orthorhombic As4SbY5 (Immm)
functional: SevenNet-l3i5 (machine-learned potential)
K0: 72 GPa

CaGeS2 (Pm), on the lattice of CaGeSe2
functional: HSE06
calculated Eg^dir: 1.373 eV

ZnAl2Se4 (I-42m)
functional: HSE06
lattice constant a: 5.452 Å
c-axis length: 11.39 Å
ρ: 4.270 g/cm^3
mean nearest-neighbor separation: 2.418 Å
shortest center-to-vertex distance in the Zn coordination polyhedron: 2.470 Å
distance from Zn to its farthest first-shell neighbor: 2.470 Å
observed: ZnAl2Se4 (chalcopyrite type, I-4): density = 4.37 g/cm³

rhombohedral Mg2Se4TeZn3 (R3m)
functional: HSE06
V/N: 25.7 Å3/atom

tetragonal Mg2SeTe (I-42d), +1.2% biaxial strain in the (001) plane
functional: r2SCAN
calculated Eg^dir: 2.935 eV

CdHg2ZnTe4 (Amm2)
functional: rev-vdW-DF2
V/N: 33.9 Å3/atom

rhombohedral Bi2Ga4PSb (R3m)
functional: PBEsol
density of states within about 0.2 eV of the Fermi energy: 0.098 states/eV per atom

tetragonal InTi3Zn2 (P4/mmm)
functional: r2SCAN
V/N: 16.4 Å3/atom

trigonal GaIO6Si (P312)
functional: SevenNet-l3i5 (machine-learned potential)
formation energy per atom: -1.17 eV per atom

Y2ScAg (P4mm), on the lattice of Y2ScZn
functional: r2SCAN
in-plane ρ0 × λ (⊥ c): 10.87 10⁻¹⁶ Ω m²
ρ0λ along c: 27.84 10⁻¹⁶ Ω m²

Sc10CuAu (I4/mmm)
functional: PET-OMat-S (machine-learned potential)
lowest zone-center optical phonon frequency (negative if imaginary): 45.77 1/cm

tetragonal Co2MgNNi (P4/mmm)
functional: PBEsol
density of states within about 0.2 eV of the Fermi energy: 0.942 states/eV per atom
near-EF spin polarization: 0.02 %
Voigt–Reuss–Hill shear modulus: 83.27 GPa
isotropic Young's modulus in the Voigt–Reuss–Hill (VRH) scheme: 218.1 GPa
second-order elastic constant C11: 324.6 GPa
second-order elastic constant C12: 116.9 GPa